Computed values

A Hf–Na defect pair (Hf_Si–Na_i) in quartz (SiO2) (space group P3_221) (charge 0, spin 1/2, about C1 symmetry, nucleus: O with 1 Si at 1.59 Å, 1 Hf at 2.03 Å and 1 Na at 2.25 Å, 2.03 Å from the atom with the most spin) was studied in r2SCAN on HSE06 geometries (remark: this charge is never the stable one), where its quadrupole coupling eQVzz/h of ¹⁷O equals -2.63 MHz and its net spin on the atom (in its Voronoi cell) equals 0.065 electrons.
Within r²SCAN, an O–O defect pair (O_i–O_i) in HfO2 (space group Pca2_1) (charge 0, at a 3-fold site of O, C1 symmetry, atom: one of the defect's two O, with 1 O and 3 Hf as neighbours) is found to have a single-atom (Einstein) wavenumber (stiffest axis, with all other atoms held) of 710 cm-1, a single-atom (Einstein) wavenumber (middle axis, with all other atoms held) of 572 cm-1 and a single-atom (Einstein) wavenumber (softest axis, with all other atoms held) of 283 cm-1.
Within rev-vdW-DF2//r2SCAN+rVV10, the reaction Sn(CH3COO)4* → Sn vacancy + Sn(CH3COO)4(g) at a top Sn atom (originally bonded to 6 F) on SnF4(001) (1.65 nm^2 surface supercell) (remark: not checked against measurements) is found to have a desorption energy of the etch product of 3.18 eV.
Within r²SCAN, a free-standing 0.39 nm thick (111) film of TaC (space group Fm-3m) (3 atomic layers, both faces Ta-terminated, 300 K, current along [10-1]) (remark: not checked against measurements) is found to have a ballistic conductance per width of 3.19 G₀/nm, a ballistic conductance per cross-sectional area of 0.639 ×10¹⁵ S/m², a ratio to the bulk's ballistic conductance per area of 0.595 and a ratio to the bulk's conductivity (at the same constant relaxation time) of 0.202.
Within rev-vdW-DF2//r2SCAN+rVV10, the reaction S-H* + Ti(NMe2)4 → S-Ti(NMe2)3* + HNMe2 (first ligand exchange) on zinc-blende ZnS(110), with one H2S for each top Zn, a third of them split into SH and H (1.22 nm² cell) (remark: r2SCAN+rVV10 missed its lab check on barriers; no saddle was found; the barrier from the intact adsorbed state is unknown; the reference surface relaxed to a lower form) is found to have an overall barrier (largest rise from any state to a later one, desorption included) of 0.70 eV.
Within rev-vdW-DF2, the band of the Mo-C stretch of C bonded to three Mo, O and W (the lower in wavenumber of 2 such; one mode per cell) at the reacting site after the step W(CO)6 → W(CO)5* + CO* on uncovered (110) face of molybdenum (supercell cross-section 1.1 nm²) (remark: the product may have lower forms) is found to have a mean length of the stretching bonds of 2.282 Å.
Within TASK, an O vacancy with added F near the interface of Al2O3 on As-terminated GaAs(001) (1.8 Å into the amorphous Al2O3 from interface 1, the upper As-terminated (001) face of GaAs against Al2O3) (remark: one site in one model; includes a wider rearrangement of the stack; its depth differs with its charge; the same calculation in HSE06 missed its lab check) is found to have a transition level above valence band of GaAs (+1/-1) of 0.60 eV.
Within r²SCAN, Ru substituting for Al (Ru_Al) in Al8SbAs7 (space group F-43m) (ordered alloy, 16e site, 3 As + 1 Sb neighbours at a mean 2.49 Å) is found to have a Bader charge of the Ru atom (defect charge +1) of 0.04 e and a Bader charge of the Ru atom (defect charge 0) of 0.03 e.
Within r2SCAN+rVV10, a lone Co adatom on biaxially stretched single-layer WSe2 (1.5% tensile strain) (remark: this method missed its lab check on metal adatoms; the adatom is metastable, as it's lower once it enters or rearranges the surface) is found to have an adsorption energy from the free atom (negative if bound) of -1.792 eV.
An In atom (bonded to 4 O; to 5 O without the defect; 2.28 Å from the defect) at an O vacancy with one H 2.2 Å away (charge -1; as H on metal; the missing O was bonded to 2 In and 2 Ga; the metals nearest to the vacant site are In at 1.5 Å, Zn at 1.7 Å, In at 2.3 Å, Ga at 2.8 Å and Ga at 3.7 Å) in amorphous indium gallium zinc oxide with an atomic ratio of In:Ga:Zn = 4:2:3 was studied in r²SCAN (remark: not checked against measurements; a learned potential made the glass; metals trap two of the electrons, and in HSE06 such forms are almost never as stable as charge +1; without the cell's charged background, about 0.2 eV higher per unit of positive charge; with the core hole its sign may differ), where its initial-state In 1s binding-energy shift (relative to its element's mean in the defect-free film) equals 0.51 eV and its initial-state In 1s binding-energy shift (relative to the same atom without the defect) equals 0.44 eV.
the cleavage of Si2H6* into SiH3SiH2* and H* on the (111) face of iridium predosed with 2.5 Me-amd per square nanometre (1.61 nm² cell, Me-amd: N,N'-dimethylacetamidinate) was studied in RPBE//rev-vdW-DF2 (remark: a bond is so stretched that an adsorbate may be little more than its pieces; the saddle is mainly another motion than the bond's breaking; further bonds break past the saddle), where its reverse activation barrier from the separately adsorbed products equals 2.22 eV.
A Ca–Hf defect pair (Ca_Al–Hf_Al) in corundum (Al2O3) (charge +1, spin 1/2, about C1 symmetry, nucleus: O with 4 Al at 1.84 to 1.98 Å, 2.79 Å from the atom with the most spin) was studied in PBEsol on HSE06 geometries, where its isotropic ¹⁷O hyperfine coupling a equals -2.15 MHz, its axial ¹⁷O hyperfine coupling b (A∥ = a + 2b) equals -5.86 MHz, its quadrupole coupling eQVzz/h of ¹⁷O equals 1.81 MHz and its net spin on the atom (in its Voronoi cell) equals 0.035 electrons.